[DFT (r2SCAN)] Si(111):H (1 H per top Si) after H → I exchange at 7.8 sites/nm², recoil ejection of SiI from the surface, kick along the outward normal to the group SiI as a whole, which has 3 Si-Si bonds to the surface and whose Si lies 2.45 Å below the highest atom, 1.15 nm² cell at 0 K (remark: Bader's method divides the host's own bonds unreliably): Bader charge of the kicked Si (before the kick) = 0.49 e, mean Bader charge of the Si bonded to it (before the kick) = 0.01 e
[DFT (r2SCAN)] Si0.5Ge0.5(100)-(2×1), with one H on each dimer atom, then modified (added O: 13.1 per nm²), recoil ejection of SiO from the surface, kick along the outward normal to the group SiO as a whole with ligands that it shared with its neighbours, which has 3 Si-O and 1 O-Si bonds to the surface and whose Si lies 4.83 Å below the highest atom, 1.22 nm² cell at 0 K (remark: Bader's method divides the host's own bonds unreliably): Bader charge of the kicked Si (before the kick) = 3.22 e, mean Bader charge of the Si bonded to it (before the kick) = 3.22 e